1. Ga dangling bond with N_3 back-bonding and an added Cl, near the Si₃N₄/Al₀.₂₅Ga₀.₇₅N interface on the polar faces, cation-polar (0001) Al₀.₂₅Ga₀.₇₅N/Si₃N₄ interface #1, site 0.6 Å into Al₀.₂₅Ga₀.₇₅N: DFT-HSE06 (remark: one site in one model; a metastable level; the glass itself may hold the carrier; a lower structure may be missing; the passivant also bonds to other atoms; the carrier is trapped on other atoms nearby; this method missed its lab check) transition level above valence band of Al0.25Ga0.75N (+1/0) 0.81 eV
2. interstitial H near the interface of SiO₂ on the polar faces of Al₀.₂₅Ga₀.₇₅N, 1.5 Å into the a-SiO₂ layer from interface 1 with the (0001) metal face of Al₀.₂₅Ga₀.₇₅N, bonds to 1 O when charged +1, to 1 Ga when charged -1: DFT-r2SCAN (remark: one site in one model; the same calculation in HSE06 missed its lab check) transition level above valence band of Al0.25Ga0.75N (+1/-1) 1.90 eV
3. interstitial O near the interface of Al2O3 on Al0.25Ga0.75N(0001), 4.8 Å into the Al0.25Ga0.75N from interface 1, the Ga face, (0001), of Al0.25Ga0.75N against Al2O3, bonded to 2 Al + 2 Ga at charge +2, bonded to 3 Al at charge -2: DFT-HSE06 (remark: one site in one model; a metastable level; includes a wider rearrangement of the stack; the defect moves or rebonds away from this site; this method missed its lab check) transition level above valence band of Al0.25Ga0.75N (-1/-2) 2.57 eV, transition level below conduction band of Al0.25Ga0.75N (-1/-2) 1.14 eV, transition level above valence band of amorphous Al2O3 (-1/-2) 2.78 eV, transition level below conduction band of amorphous Al2O3 (-1/-2) 2.65 eV